First-principles data

the reaction MoCp(CO)2(NO)* → MoCp(CO)(NO)* + CO* on Mo(111) | harmonic transition-state theory on RPBE//rev-vdW-DF2 (remark: an adsorbate's ring lies on the surface, and has nearly left its metal; it probably has a faster way to split) | log10 of the forward rate coefficient in s⁻¹ at 200 °C: 12.5 | log10 of the forward rate coefficient in s⁻¹ at 300 °C: 12.6 | log10 of the forward rate coefficient in s⁻¹ at 400 °C: 12.7